First-principles data

We ran r²SCAN+rVV10 on the reaction SnH2* → SnH* + H* (decomposition of an adsorbed fragment; the group's H moves to a surface Ge atom that is bonded to its site) bridging neighbouring atoms of two dimers in one row (Ge and Ge) on otherwise clean Ge(001)-2×1 (2.56 nm² cell) (remark: the surface rearranged as it relaxed) and found that its H-Ge distance at the transition state (a bond that the reaction forms) is 2.04 Å, its Sn-H distance at the transition state (a bond that the reaction breaks) is 1.87 Å and its lower bound on the transition state's imaginary frequency is 87 cm-1. We ran DFT-HSE06 on Co on Hf's site in HfSiO4 (space group I41/amd) (charge -3, spin 1, about C2v symmetry, nucleus: O with 1 Si at 1.60 Å, 1 Hf at 2.10 Å and 1 Co at 2.15 Å, 2.15 Å from the atom with the most spin, mean of 2 alike) and found that its principal ¹⁷O hyperfine value (smallest in size) is -14.2 MHz, its principal ¹⁷O hyperfine value (middle in size) is -14.4 MHz, its principal ¹⁷O hyperfine value (largest in size) is -18.7 MHz and its core-polarization part of the isotropic ¹⁷O hyperfine coupling is 0.20 MHz.